Calculated properties

reaction CNH* → CN* + H* on Al/Ni-terminated NiAl(110) precovered with 6.4 CN per nm², cell cross-section 0.94 nm^2 / harmonic transition-state theory on optB88-vdW//rev-vdW-DF2 (remark: the same calculation in rev-vdW-DF2 missed its lab check on clean surfaces' barriers; the layer rearranges into a higher form than its reference, and a lower one may exist) / log10(kf/s⁻¹) at 200 °C: -2.4 / log10(kf/s⁻¹) at 300 °C: 0.2 / log10(kf/s⁻¹) at 400 °C: 2.1 / log10 of the reverse rate coefficient in s⁻¹ per surface site at 300 °C, for unit coverages of the reacting species: 2.4
loss of one H atom from adsorbed NHNH to the Mo(321) surface, leaving NHN* and H* / harmonic transition-state theory on optB88-vdW//rev-vdW-DF2 (remark: the same calculation in rev-vdW-DF2 missed its lab check on barriers) / log10(kf/s⁻¹) at 200 °C: 3.2 / log10(kf/s⁻¹) at 300 °C: 5.0 / log10(kf/s⁻¹) at 400 °C: 6.2 / log10 of the reverse rate coefficient in s⁻¹ per surface site at 300 °C, for unit coverages of the reacting species: -0.5 / log10 of the fraction of gas-phase collisions with the surface that lead to reaction at 300 °C: 0.0
NiSi(010) surface step CH₃(ad) → CH₂(ad) + H(ad) (Ni/Si-terminated, cell edges b < a < c) / harmonic transition-state theory on rev-vdW-DF2 (remark: this method missed its lab check on barriers) / log10(kf/s⁻¹) at 200 °C: -1.4 / log10(kf/s⁻¹) at 300 °C: 1.0 / log10(kf/s⁻¹) at 400 °C: 2.7 / log10 of the reverse rate coefficient in s⁻¹ per surface site at 300 °C, for unit coverages of the reacting species: 0.6
the reaction CH3CHO* → CH3CO* + H* on Al-terminated RuAl(100) / harmonic transition-state theory on RPBE//rev-vdW-DF2 / log10(kf/s⁻¹) at 200 °C: 6.9 / log10(kf/s⁻¹) at 300 °C: 8.0 / log10(kf/s⁻¹) at 400 °C: 8.7 / log10 of the reverse rate coefficient in s⁻¹ per surface site at 300 °C, for unit coverages of the reacting species: 8.6 / log10 of the fraction of gas-phase collisions with the surface that lead to reaction at 300 °C: -1.0
reaction MoI* + H* → Mo* + HI* on Mo/N-terminated β-Mo2N(001) / harmonic transition-state theory on rev-vdW-DF2 (remark: this method missed its lab check on barriers; only an estimate, as no saddle converged) / base-10 logarithm of the per-site forward rate constant in s⁻¹ at 200 °C and unit coverages: -11.3 / base-10 logarithm of the per-site forward rate constant in s⁻¹ at 300 °C and unit coverages: -7.0 / base-10 logarithm of the per-site forward rate constant in s⁻¹ at 400 °C and unit coverages: -4.0 / log10 of the reverse rate coefficient in s⁻¹ per surface site at 300 °C, for unit coverages of the reacting species: 11.4
H transfer from adsorbed EtCpH to the Ni(111) surface to form adsorbed EtCp, EtCpH: 1-ethylcyclopentadiene / harmonic transition-state theory on r2SCAN+rVV10//rev-vdW-DF2 (remark: the same calculation in rev-vdW-DF2 missed its lab check on barriers) / log10(kf/s⁻¹) at 200 °C: 11.4 / log10(kf/s⁻¹) at 300 °C: 11.8 / log10(kf/s⁻¹) at 400 °C: 12.0 / log10 of the reverse rate coefficient in s⁻¹ per surface site at 300 °C, for unit coverages of the reacting species: 5.2 / log10 of the fraction of gas-phase collisions with the surface that lead to reaction at 300 °C: 0.0
the reaction Ti(CH3CH(CH3)OH)(CH3CH(CH3)O)N* → Ti(CH3CH(CH3)O)N* + CH3CH(CH3)OH* on N/Ti-terminated TiN(100) / harmonic transition-state theory on RPBE//rev-vdW-DF2 / log10(kf/s⁻¹) at 200 °C: 4.0 / log10(kf/s⁻¹) at 300 °C: 5.5 / log10(kf/s⁻¹) at 400 °C: 6.5
the reaction Al(acac)(CH3)* → Al(CH3)* + acac* on Ru(10-15), acac: acetylacetonate / harmonic transition-state theory on rev-vdW-DF2 (remark: this method missed its lab check on barriers; the saddle is mainly another motion than the bond's breaking) / log10(kf/s⁻¹) at 200 °C: 3.8 / log10(kf/s⁻¹) at 300 °C: 5.7 / log10(kf/s⁻¹) at 400 °C: 7.1 / log10 of the reverse rate coefficient in s⁻¹ per surface site at 300 °C, for unit coverages of the reacting species: 4.6
loss of one H atom from adsorbed SiH₃N(CH₃)₂ to the Co/Si-terminated CoSi(100) surface, leaving SiH₂N(CH₃)₂* and H* / harmonic transition-state theory on rev-vdW-DF2 (remark: this method missed its lab check on barriers; it probably has a faster way to split) / log10(kf/s⁻¹) at 200 °C: 12.8 / log10(kf/s⁻¹) at 300 °C: 12.9 / log10(kf/s⁻¹) at 400 °C: 12.9 / log10 of the reverse rate coefficient in s⁻¹ per surface site at 300 °C, for unit coverages of the reacting species: 10.9 / log10 of the fraction of gas-phase collisions with the surface that lead to reaction at 300 °C: 0.0
elementary step CCCCC* + * → CCC* + C2* on Ir(211) / harmonic transition-state theory on optB88-vdW//rev-vdW-DF2 (remark: the same calculation in rev-vdW-DF2 missed its lab check on barriers) / log10(kf/s⁻¹) at 200 °C: -1.0 / log10(kf/s⁻¹) at 300 °C: 1.4 / log10(kf/s⁻¹) at 400 °C: 3.0 / log10 of the reverse rate coefficient in s⁻¹ per surface site at 300 °C, for unit coverages of the reacting species: -1.4
dissociation of cyclo[C(CH₂CH₃)(SiCl₃)CHCHCHCH]* into cyclo[C(CH₂CH₃)(SiCl₂)CHCHCHCH]* and Cl* on the Si-terminated IrSi(011) surface (axes b < a < c) / harmonic transition-state theory on RPBE//rev-vdW-DF2 / log10(kf/s⁻¹) at 200 °C: -11.8 / log10(kf/s⁻¹) at 300 °C: -7.4 / log10(kf/s⁻¹) at 400 °C: -4.3 / log10 of the reverse rate coefficient in s⁻¹ per surface site at 300 °C, for unit coverages of the reacting species: -19.1 / log10 of the fraction of gas-phase collisions with the surface that lead to reaction at 300 °C: -26.8
reaction chd* → cyclo[CH2CHCHCHCHCH]* + H* on Si-terminated C54-TiSi2(111), chd: 1,3-cyclohexadiene / harmonic transition-state theory on optB88-vdW//rev-vdW-DF2 (remark: the same calculation in rev-vdW-DF2 missed its lab check on barriers) / log10(kf/s⁻¹) at 200 °C: 6.7 / log10(kf/s⁻¹) at 300 °C: 8.0 / log10(kf/s⁻¹) at 400 °C: 8.9 / log10 of the reverse rate coefficient in s⁻¹ per surface site at 300 °C, for unit coverages of the reacting species: 7.7 / log10 of the fraction of gas-phase collisions with the surface that lead to reaction at 300 °C: -3.2